[PBEsol] Sr5Ga2 (space group C2/c), (001) slab, 8.1 Å thin film: work function Φ = 2.77 eV
[rev-vdW-DF2] Ba2SrPd (space group Immm), (010) slab, 6.1 Å thin film: work function Φ = 2.35 eV